{"formula": "Hf2MoSi2", "sg": "P4/mbm", "xc": "r²SCAN", "magnetic moment [μB/atom]": 0.0}
{"formula": "NiBi2O4", "sg": "P2_1/c, no. 14", "xc": "r²SCAN+rVV10", "magnetic moment [μB/atom]": 0.0}
{"formula": "BeGaB3O7", "sg": "P21/m", "xc": "HSE06", "magnetic moment [μB/atom]": 0.0}
{"formula": "CdHg2MgGe2Si2P8", "sg": "P1, no. 1", "xc": "r²SCAN", "magnetic moment [μB/atom]": 0.0}
{"formula": "Ag2In7Ga3S16", "sg": "R3m", "xc": "r²SCAN", "magnetic moment [μB/atom]": 0.0}
{"formula": "A15 Cr3Si", "xc": "PBEsol", "magnetic moment [μB/atom]": 0.0}
{"formula": "WSn2O5", "sg": "C2/m, no. 12", "xc": "HSE06", "magnetic moment [μB/atom]": 0.0}
{"formula": "Zr5As4", "sg": "P6_3/mcm, no. 193", "xc": "r²SCAN", "magnetic moment [μB/atom]": 0.0}
{"formula": "Sc2Fe2RuAl", "sg": "C2/m", "xc": "r²SCAN", "remark": "the magnetic order is undecided", "magnetic moment [μB/atom]": 0.0}
{"formula": "Nb2Ca9O9", "sg": "I4/mmm, no. 139", "xc": "r²SCAN", "magnetic moment [μB/atom]": 0.0}
{"formula": "GeNb4Se8", "sg": "P63mc", "xc": "r²SCAN+rVV10", "magnetic moment [μB/atom]": 0.0}
{"formula": "GaMo2Ta", "sg": "P4/nmm, no. 129", "xc": "PBEsol", "magnetic moment [μB/atom]": 0.0}